Crystal & Case & Theory & Remark & Ground-state Bader charge of C [e] & Q_Bader of C (final state, incl. core-hole charge) [e] & Number of electrons gained by the adsorbate on core-hole formation from Bader analysis, which overestimates the charge transfer \\
\hline
α-cristobalite SiO2(101) surface with 2.4 OSi(CH3)3 and 2.4 OH groups per nm² & C atom (in C2H2; bonded to H and C, and to C of the surface) of reacted C2H2 (turned into C3H5 (with CH3 from the slab, on Si)), coverage 0.61 per nm² & r²SCAN on r²SCAN+rVV10 geometries & one of several forms of this termination; other products may be lower & -0.18 & -1.19 & 0.72 \\